The (103) surface of CuInSnS4 (Imma) was studied in r²SCAN+rVV10, where its surface energy equals 0.69 J/m². Within r²SCAN+rVV10, the (11-20) surface of DySbTe3 (R3m) is found to have a surface energy of 0.63 J/m². Within r²SCAN+rVV10, a (100) slab of tetragonal Ti4N5 (I4/m) is found to have a surface energy of 1.77 J/m². Within r2SCAN, a (101) slab of orthorhombic HfVTc (Imma) is found to have a surface energy of 3.02 J/m². Within r2SCAN, a (100) slab of tetragonal RhGa5 (I4/mcm) is found to have a surface energy of 0.95 J/m². A (201) slab of tetragonal MnPd5Si (P4/mmm) was studied in r2SCAN, where its surface energy equals 1.71 J/m². A (001) slab of orthorhombic La3CuSn2 (Pnma) was studied in PBEsol, where its surface energy equals 0.98 J/m². A (111) slab of cubic Fe3Ir (Fm-3m) was studied in r2SCAN, where its surface energy equals 2.59 J/m². Within r2SCAN, a (110) slab of tetragonal Ag2GaAlSe4 (I-4) is found to have a surface energy of 0.60 J/m². A (001) slab of monoclinic SnIrSe (P2_1/c) was studied in r²SCAN+rVV10, where its surface energy equals 1.29 J/m². Within r2SCAN, a (111) slab of cubic Zr6Ir7Ga16 (Fm-3m) is found to have a surface energy of 1.58 J/m². Within r2SCAN, a (13-1) slab of monoclinic Ba8In8O19 (Cm) (remark: may be polar) is found to have a surface energy of 0.99 J/m². A (210) slab of orthorhombic BeGeN2 (Pna2_1) was studied in r2SCAN (remark: may be polar), where its surface energy equals 2.33 J/m². Within r²SCAN+rVV10, a (11-22) slab of hexagonal Zr5Sn3C (P6_3/mcm) is found to have a surface energy of 1.83 J/m². Within r²SCAN+U, a (11-23) slab of rhombohedral Ni5O8 (R-3m) is found to have a surface energy of 1.50 J/m². A (101) slab of tetragonal ZnIn2SnSb4 (I-42m) was studied in r²SCAN+rVV10, where its surface energy equals 0.72 J/m². A (11-20) slab of hexagonal Ti5Si3C (P6_3/mcm) was studied in r2SCAN, where its surface energy equals 2.28 J/m². A (331) slab of cubic LiIrAl2 (Fm-3m) was studied in r2SCAN, where its surface energy equals 1.48 J/m². Within r2SCAN, the (11-20) surface of Y2Pt3Cu (P63/mmc) is found to have a surface energy of 1.54 J/m². A (-211) slab of triclinic Bi3Cu4InW8O32 (P-1) was studied in r2SCAN, where its surface energy equals 0.48 J/m². A (111) slab of tetragonal LaNiCuSn2 (P4/nmm) (non-spin-polarized) was studied in r2SCAN, where its surface energy equals 1.14 J/m². Within r2SCAN, the (210) surface of Co2FeSi (Fm-3m) is found to have a surface energy of 2.68 J/m². The (20-1) surface of RbMn4O8 (C2/m) was studied in r2SCAN, where its surface energy equals 0.55 J/m². A (010) slab of triclinic Cu8Sn3AsS12 (P1) was studied in r2SCAN, where its surface energy equals 0.35 J/m². Within r²SCAN+rVV10, a (221) slab of cubic Ti2TcIr (Fm-3m) is found to have a surface energy of 3.48 J/m². A (331) slab of cubic Sc2OsCd (Fm-3m) was studied in r2SCAN, where its surface energy equals 1.54 J/m². The (111) surface of CaFe4Al8 (I4/mmm) was studied in r2SCAN, where its surface energy equals 1.65 J/m². A (221) slab of orthorhombic BiMg2O2(AsO4) (Cmcm) was studied in r2SCAN, where its surface energy equals 0.84 J/m². A (10-14) slab of rhombohedral Ru4Ir3 (R-3m) was studied in r2SCAN, where its surface energy equals 2.94 J/m². The (001) surface of Tm4PtGe3 (Pmm2) was studied in r2SCAN, where its surface energy equals 1.04 J/m². Within r²SCAN+rVV10, a (10-10) slab of trigonal Mg3Nb6O11 (P-3m1) is found to have a surface energy of 1.98 J/m². A (150) slab of orthorhombic MgZr8 (Cmcm) was studied in r2SCAN, where its surface energy equals 1.72 J/m².